First-principles data

- Sr2ZrTiO6 [C2/m, #12], barium on the strontium site, substitution level 1/6: r²SCAN unit cell dimension a 9.846 Å, unit-cell edge length b 5.694 Å, cell parameter along the c axis 5.715 Å, average nearest-neighbor distance at the 5-coordinate dopant site 2.763 Å, volumetric strain based on volume per atom 1.185 %
- Mg8Ag6Sn [R-3, #148], (10-11) surface plane, 12.8 Å thick film: r²SCAN near-Fermi-level density of states (DOS, window half-width ≈ 0.2 eV) 0.391 states/eV per atom
- Sr2TiRuO6 [Fm-3m, #225]: HSE near-Fermi-level density of states (DOS, window half-width ≈ 0.4 eV) 0.168 states/eV per atom, degree of spin polarisation around EF -100 %, max. atomic spin moment ms 1.298 μ_B
- Ni3AuBi8 [R-3, #148], (0001) surface plane, 11.2 Å thick film: HISS (remark: doubtful: it includes the strain energy of another functional's geometry) surface formation energy 0.81 J/m2
- YMnPt6 [P4/mmm, #123], palladium on the platinum site (next to 8 Pt and 4 Y), substitution level 1/24: HSE (remark: doubtful: it includes the strain energy of another functional's geometry) substitutional energy 0.10 eV
- CaHOF [Pmn21, #31], (100) surface plane, 5.3 Å thick film: HLE16 valence band maximum below the vacuum level 6.47 eV
- alpha-Zr2N2S, (11-20) surface plane, 5.4 Å thick film: HSE surface formation energy 1.71 J/m2
- YNi2CuGa4 [R-3m, #166]: HSE (remark: doubtful: it includes the strain energy of another functional's geometry) E_f -0.45 eV atom⁻¹
- Mg2HgZn2Se5 [I-4m2], I substituting for Se (next to 4 Mg), 1 in 25: N12 (remark: doubtful: it includes the strain energy of another functional's geometry) substitutional energy 1.63 eV
- Hg3Zn4Te7 [Cm, #8], copper on the zinc site (site 4 of 4), substitution level 1/12: HSE (remark: doubtful: it includes the strain energy of another functional's geometry) substitutional energy 1.27 eV
- Co5Ni2, (001) thin film, t_film ≈ 11 Å, surface ∥ parent {210}_cubic, outermost Co → Cu: HISS calculated bandgap energy 0.00 eV
- NbAu4 [I4/m], (101) surface, 10.5 Å film: HSE (remark: doubtful: it includes the strain energy of another functional's geometry) surface formation energy 1.36 J/m2
- GaAl5P4As2 [P3m1, #156], neutral antisite aluminum on the arsenic sublattice (next to 4 Al), 36-atom supercell, elemental reference states: GGA-PBEsol E_f 3.68 eV
- TaCo5Al4 [P4/mmm, #123], (101) surface plane, 8.2 Å thick film: r²SCAN near-Fermi-level density of states (DOS, window half-width ≈ 0.2 eV) 0.456 states/eV per atom, degree of spin polarisation around EF 21.90 %, max. atomic spin moment ms 1.769 μ_B
- MgVRuCo [F-43m, #216], neutral ruthenium-site vacancy, 32-atom supercell, elemental reference states: GGA-PBEsol E_f 1.60 eV
- PdSbF6 [Fm-3m]: r²SCAN unit cell dimension a 8.435 Å, calculated density 3.787 g/cm3, average nearest-neighbor distance 1.970 Å, minimum atomic pair distance r_min 1.924 Å
- DyFe4Si2 [P42/mnm, #136], (100) surface plane, 10.4 Å thick film: PBEsol+DMFT max. long-lived d moment (PM state) 1.712 μ_B, maximum equal-time d-shell moment 2.302 μ_B
- gamma-Ti3O5 [C2/c, #15], platinum on the titanium site (site 2 of 2), substitution level 1/12: DFT-LDA near-Fermi-level density of states (DOS, window half-width ≈ 0.4 eV) 0.488 states/eV per atom
- La2ScZn3Ga4 [C222, #21], gold on the zinc site (4-fold site), substitution level 1/9: GGA-PBEsol substitutional energy -0.83 eV
- Sc3S4 [P-1], Cl substituting for S (4-fold site), 1 in 16: rVV10 near-Fermi-level density of states (DOS, window half-width ≈ 0.4 eV) 0.368 states/eV per atom
- HfTi3Zn8 [P3m1, #156], neutral antisite zinc on the titanium sublattice (next to 4 Ti and 12 Zn), 36-atom supercell, elemental reference states: r²SCAN (remark: doubtful) E_f 1.18 eV
- Cu2Al [Cmcm, #63], (001) surface plane, 4.2 Å thick film: DFT-LDA workfunction 4.99 eV
- Y2ScIn3Se6 [C2/m, #12], (010) surface plane, 6.0 Å thick film: GGA-PBEsol EA 3.56 eV
- SrCaAg [I4mm], (100) surface, 9.5 Å film: HSE (remark: doubtful: it includes the strain energy of another functional's geometry) surface formation energy 0.59 J/m2
- Sc2TiInO [P4/mmm, #123], tungsten on the titanium site, substitution level 1/6: PBEsol+DMFT max. long-lived d moment (PM state) 0.700 μ_B, maximum equal-time d-shell moment 1.705 μ_B
- ScAuIn5 [P4/mmm], Al substituting for In (11-fold site), 1 in 20: HSE near-Fermi-level density of states (DOS, window half-width ≈ 0.4 eV) 0.369 states/eV per atom
- GeSi5C5Sn [P3], N substituting for C (site 2 of 3), 1 in 30: HSE (remark: doubtful: it includes the strain energy of another functional's geometry) substitutional energy 0.77 eV
- PuOBr [P4/nmm, #129], (100) surface plane, 6.1 Å thick film: optPBE-vdW (remark: doubtful: it includes the strain energy of another functional's geometry) surface formation energy 0.87 J/m2
- Sc2CF2, 2D form: HSE12 calculated widest band gap in the vicinity of the Fermi level 2.175 eV, calculated gap between the highest occupied and lowest unoccupied levels 2.175 eV
- RhAg8 [I4/mmm, #139], (001) surface plane, 4.1 Å thick film: HSE workfunction 4.47 eV
- Ti8C3P2N3 [P-3m1]: MS-PBEl near-Fermi-level density of states (DOS, window half-width ≈ 0.4 eV) 0.313 states/eV per atom
- TiRu3Al2 [Cmmm, #65], (010) surface plane, 6.3 Å thick film: PET-MAD-S 1.6 (machine-learned potential) surface formation energy 2.33 J/m2